Computed values

optB88-vdW//rev-vdW-DF2 run on WC-type CMo (remark: not checked against measurements) finished: temperature-dependent free energy of formation evaluated at 200 °C in the harmonic approximation = -0.175 eV/atom, temperature-dependent free energy of formation evaluated at 300 °C in the harmonic approximation = -0.173 eV/atom, temperature-dependent free energy of formation evaluated at 400 °C in the harmonic approximation = -0.170 eV/atom
rev-vdW-DF2 run on tetragonal SiTa3 (P4_2/n, tetragonal) (remark: not checked against measurements) finished: temperature-dependent free energy of formation evaluated at 200 °C in the harmonic approximation = -0.393 eV/atom, temperature-dependent free energy of formation evaluated at 300 °C in the harmonic approximation = -0.389 eV/atom, temperature-dependent free energy of formation evaluated at 400 °C in the harmonic approximation = -0.384 eV/atom
RPBE//rev-vdW-DF2 run on orthorhombic Nb5P3 (Pnma, orthorhombic) (remark: not checked against measurements) finished: ΔGf at T = 200 °C (harmonic, reference states: solid Nb, black P) = -0.868 eV/atom, ΔGf at T = 300 °C (harmonic, reference states: solid Nb, black P) = -0.861 eV/atom, ΔGf at T = 400 °C (harmonic, reference states: solid Nb, black P) = -0.855 eV/atom
r2SCAN+rVV10//rev-vdW-DF2 run on CoN (F-43m) (remark: not checked against measurements; has imaginary modes) finished: free energy of formation at 200 °C from solid cobalt and N2 gas at 1 bar, with harmonic phonons = 0.263 eV/atom, free energy of formation at 300 °C from solid cobalt and N2 gas at 1 bar, with harmonic phonons = 0.303 eV/atom, free energy of formation at 400 °C from solid cobalt and N2 gas at 1 bar, with harmonic phonons = 0.342 eV/atom
r2SCAN+rVV10//rev-vdW-DF2 run on RuP (Pnma) (remark: not checked against measurements; has imaginary modes) finished: ΔGf at T = 200 °C (harmonic, reference states: solid Ru, black P) = -0.651 eV/atom, ΔGf at T = 300 °C (harmonic, reference states: solid Ru, black P) = -0.654 eV/atom, ΔGf at T = 400 °C (harmonic, reference states: solid Ru, black P) = -0.656 eV/atom
rev-vdW-DF2 run on orthorhombic F4Pt (Fdd2, orthorhombic) (remark: not checked against measurements; has imaginary modes) finished: free energy of formation at 200 °C from solid platinum and F2 gas at 1 bar, with harmonic phonons = -0.968 eV/atom, free energy of formation at 300 °C from solid platinum and F2 gas at 1 bar, with harmonic phonons = -0.903 eV/atom, free energy of formation at 400 °C from solid platinum and F2 gas at 1 bar, with harmonic phonons = -0.839 eV/atom
RPBE//rev-vdW-DF2 run on beta-NNb2 (P-31m, trigonal) (remark: not checked against measurements) finished: free energy of formation at 200 °C from solid niobium and N2 gas at 1 bar, with harmonic phonons = -0.639 eV/atom, free energy of formation at 300 °C from solid niobium and N2 gas at 1 bar, with harmonic phonons = -0.603 eV/atom, free energy of formation at 400 °C from solid niobium and N2 gas at 1 bar, with harmonic phonons = -0.567 eV/atom
optB88-vdW//rev-vdW-DF2 run on cubic Ni2Zn11 (I-43m, cubic) (remark: not checked against measurements) finished: temperature-dependent free energy of formation evaluated at 200 °C in the harmonic approximation = -0.123 eV/atom, temperature-dependent free energy of formation evaluated at 300 °C in the harmonic approximation = -0.120 eV/atom, temperature-dependent free energy of formation evaluated at 400 °C in the harmonic approximation = -0.117 eV/atom